Computed values

Calculations on CaSi4(CN2)3N4 (space group P2) with PBE0 yield a calculated E_g of 5.98 eV.
Calculations on Li2Ti3Pd2AuIn2Al (space group I-4m2) with r2SCAN meta-GGA yield a magnetic moment per atom of 0.00 μB per atom.
Calculations on Ba2GeTe (space group Cmcm) with r2SCAN+rVV10 yield a photon-energy span of the hyperbolic band of 0.01 eV, a chroma of 6, a CIE L* of 62, an a* (CIE 1976 L*a*b*) of 2, a CIE b* of -5 and a smallest eigenvalue of the plasma frequency tensor of 0.28 eV.
With r2SCAN+rVV10, we obtain for RbY4BiTe4 (space group R3m) a formation energy per atom of -1.51 eV atom⁻¹.